Calculated properties

r2SCAN+U gives FeCoNiCuO₄ (space group No. 61) a density of 5.99 g/cm³ and an energy above competing phases of 29 meV/atom.

a study of an altermagnet's splitting in HSE06 (with r2SCAN+U's k-mesh correction) predicts that CoIBr (space group No. 24) (remark: from a coarse k-mesh) has a mean altermagnetic splitting in HSE06 of 0.077 eV.

r²SCAN predicts that PtNi₄Co₃ (space group No. 47) has a net moment of 1.17 μB/atom.

HSE gives AlB₃C₃ (space group No. 14) a calculated least direct gap of 2.56 eV.

r2SCAN+U predicts that InMnYO₅ (space group No. 12) has a density of 5.68 g/cm³ and an energy above competing phases of 67 meV/atom.

r²SCAN gives AlFeCoLi₂S₅ (space group No. 1) a density of 2.70 g/cm³, an energy above competing phases of 48 meV/atom and a cohesive energy of 4.12 eV/atom.

r²SCAN gives PuFe2 (space group Fd-3m) a net moment of 0.35 μB/atom. As measured, it has a saturation moment per atom of 0.767 μB (C15 Laves (MgCu2 type)).

r²SCAN gives Ga₂Ir₄CoMn₂Zr (space group No. 123) a largest atomic moment of 3.49 μB, a magnetisation of 0.71 T, a size of the spin polarisation at Fermi level of 64 % and a lead of parallel spins over the best other order of 9 meV per magnetic atom.